DFT results

| compound | space group | functional | remark | result |
|---|---|---|---|---|
| ScIBr | P63mc | r²SCAN+rVV10 | the magnetic order is undecided | maximum on-site magnetic moment 0.54 μ_B; magnetic polarization J 0.00 T; energy of the lowest non-ferromagnetic order relative to the ferromagnetic state -1 meV per magnetic atom |
| YNb2Mo2Fe8 | P6/mmm | DFT-r2SCAN | the magnetic order is undecided | maximum on-site magnetic moment 2.76 μ_B; magnetic polarization J 0.00 T; absolute value of the spin polarization at EF 0.0 %; energy of the lowest non-ferromagnetic order relative to the ferromagnetic state -3.6 meV per magnetic atom |
| monoclinic PrNiTeO6 | P2_1/c | DFT-r2SCAN | 4f moments left out; the magnetic order is undecided | maximum on-site magnetic moment 0.84 μ_B; magnetic polarization J 0.00 T; energy of the lowest non-ferromagnetic order relative to the ferromagnetic state -1 meV per magnetic atom |
| orthorhombic CeNiAl4 | Cmcm | DFT-r2SCAN | - | maximum on-site magnetic moment 0.79 μ_B; magnetic polarization J 0.00 T; absolute value of the spin polarization at EF 0.0 %; energy of the lowest non-ferromagnetic order relative to the ferromagnetic state -12 meV per magnetic atom |